First-principles data

Q: What does SevenNet-l3i5 (machine-learned potential) give for Eu2O2Se [P-3m1] (-1% uniaxial strain along [11-20])?
A: The strain energy per atom is 0.449 meV per atom and the uniaxial stress (tension positive) is -0.730 GPa.

Task: estimate the SCAN+rVV10 result for ZrSn2S3Se3 [P3m1, no. 156] (+0.75% [11-20] uniaxial strain).
Answer: strain energy per atom 0.041 meV per atom and uniaxial stress (tension positive) 0.841 GPa

Task: estimate the SOGGA result for rutile GeO2 [P42/mnm] (+1.8% shear strain between [001] and [100]).
Answer: strain energy per atom 1.365 meV per atom and shear component of the stress tensor 2.584 GPa

Q: What does SCAN+rVV10 give for wurtzite ZnTe [P6_3mc, no. 186] (+3.38% shear deformation between [1-100] and [11-20])?
A: The strain energy per atom is 2.429 meV per atom and the shear component of the stress tensor is 0.882 GPa.

Task: estimate the DFT (PBEsol) result for Cs2AgBiBr6 double perovskite (under biaxial strain of +0.5% in the (001) plane).
Answer: strain energy per atom 0.233 meV per atom and mean in-plane normal stress in the tension-positive convention 0.239 GPa

Q: What does r2SCAN meta-GGA give for InAl2N3 [Imm2, no. 44] (under biaxial strain of +1% in the (010) plane)?
A: The strain energy per atom is 2.697 meV per atom and the mean in-plane normal stress in the tension-positive convention is 3.815 GPa.

Q: What does r2SCAN meta-GGA give for TiNiGe [Pnma, no. 62] (under biaxial strain of +1.5% in the (001) plane)?
A: The strain energy per atom is 5.454 meV per atom and the mean in-plane normal stress in the tension-positive convention is 4.156 GPa.

Q: What does WC give for K2S [Fm-3m] (+1% uniaxial strain along [111])?
A: The strain energy per atom is 0.090 meV per atom and the uniaxial stress (tension positive) is 0.230 GPa.